compound; case; method; calculated VBM–CBM gap [eV]
lanthanum zirconate pyrochlore; -3% [110] uniaxial strain; rSCAN; 4.29